## Sr3Pt4Ga7 (space group P-1, #2), Zn(Pt) center (5-fold site), 1 out of 8
r2SCAN results
electronic DOS in a window of about ±0.4 eV centered on the Fermi energy: 0.403 states/eV per atom

## NbSe2IBr (space group P-1, #2), freestanding sheet, 2L
rVV10 results
electron affinity χ: 4.34 eV

## MnPd4 (space group I4/m)
vdW-DF-C09 results
remark: not the ground state
electronic DOS in a window of about ±0.2 eV centered on the Fermi energy: 1.072 states/eV per atom
spin polarisation near the Fermi level: 20.60 %
maximum local spin moment: 4.035 μ_B

## In3PAs2 (space group Imm2, #44)
PBEsol results
remark: without LO-TO splitting
highest phonon wavenumber at q = 0 (without LO–TO splitting): 306 cm-1

## ZrNbNiP (space group P21/m), neutral Ni-on-Zr antisite, 32-atom cell
r2SCAN results
electronic DOS in a window of about ±0.4 eV centered on the Fermi energy: 0.678 states/eV per atom

## Nb2VWC3 (space group R3m, #160), Nb(i)[0] center, 28-atom supercell, elemental reference states
r2SCAN+SOC results
remark: doubtful: it includes the strain energy of another functional's geometry
E_f: 4.21 eV

## D03 Fe3Al, Au(Fe) center (next to 8 Fe), 1 out of 24
PBEsol results
remark: doubtful
net spin magnetisation per cell: 44.27 μ_B

## CsRbSrSn2S4 (space group Cm, #8)
LDA results
formation energy per atom: -1.35 eV atom⁻¹

## HfTiZnGa (100) surface (space group I-4m2, #119), slab thickness = 4.1 Å
LDA results
electronic DOS in a window of about ±0.2 eV centered on the Fermi energy: 1.965 states/eV per atom

## Ba9In4N (space group P-1, #2), Ba(In)[0] center, 28-atom supercell, elemental reference states
r2SCAN+SOC results
remark: doubtful: it includes the strain energy of another functional's geometry
E_f: 1.30 eV

## CaNb3O6 (space group Immm, #71), Se(O) center (site 3 of 3), 1 out of 24
MACE-MPA-0 (machine-learned potential) results
substitutional energy: 4.75 eV

## Fe2Pd3Ni3 (space group Pmmm, #47), O(i)[0] center, 32-atom supercell, elemental reference states
PBEsol results
E_f: 0.17 eV

## Co5Cu2 (11-20) surface (space group R-3m, #166), slab thickness = 3.7 Å
PBEsol+DMFT results
largest paramagnetic-state d-shell local moment at long times: 1.474 μ_B
largest instantaneous d-electron local moment: 1.823 μ_B
quasiparticle mass renormalisation: 4.059

## Zr2TiNb2N5 (space group I4mm), (110) surface, 4.4 Å film
HSE06 results
E_vac − E_F: 2.73 eV

## Sr2CuO3 (space group Immm)
PBEsol+DMFT results
largest paramagnetic-state d-shell local moment at long times: 0.135 μ_B
largest instantaneous d-electron local moment: 0.759 μ_B

## BaMg2S3 (space group Immm, #71)
GW (G0W0@r2SCAN) results
theoretical largest spacing between adjacent energy levels near the Fermi level: 3.442 eV
theoretical energy separation between the highest filled and lowest empty states: 3.442 eV